Calculations on Al4SbP3 (space group P2_1) (keeping the Al4SbAs3 lattice) with PET-OMAD-S+D3(BJ) (machine-learned potential) (remark: without LO-TO splitting) yield a top zone-centre optical mode of 399 1/cm. Calculations on Ba2IrNi (space group R3m) with vdW-DF2 yield a magnetic moment of 0.00 μB/atom. Calculations on Ga4P3Sb (space group Amm2) with r2SCAN+SOC yield a theoretical direct gap E_g,dir of 0.405 eV. Calculations on CaLa2Cu (space group R-3m) with PET-OMat-S (machine-learned potential) (remark: without LO-TO splitting) yield a top zone-centre optical mode of 129 1/cm. Calculations on CaNiCuSi (space group P-6m2) with PET-OMat-S (machine-learned potential) yield a volume per atom of 17.5 Å³ per atom. With HSE, we obtain for BaRhCoSb2 (space group I-4m2) a speed of sound (shear waves, polycrystal) of 2.144 km s⁻¹ and a Debye temperature from elastic constants of 245.6 K. With GGA-PBEsol, we obtain for ScSnTe (space group P4/nmm) (at 1 GPa) (remark: without LO-TO splitting) a top zone-centre optical mode of 205 1/cm. Calculations on Ta4CoSi (space group I422) with DFT-LDA yield a D(E) averaged from about 0.4 eV below to about 0.4 eV above E_F of 0.852 states/eV per atom. Calculations on HfNb5 (space group C2/m) (keeping the TiNb5 lattice) with r²SCAN yield a theoretical E_gap of 0.00 eV. Calculations on ZrTi2W (space group P4/mmm) with vdW-DF-cx yield a volume per atom of 17.7 Å³ per atom. Calculations on RhCu2Mg3 (space group P4/mmm) with MACE-MPA-0 (machine-learned potential) yield a frequency of the lowest Γ-point optical mode (negative values denote imaginary frequencies) of 97.82 1/cm. Calculations on Pb3S2Se (space group Cmcm) with GGA-PBEsol yield a frequency of the lowest Γ-point optical mode (negative values denote imaginary frequencies) of 11.15 1/cm.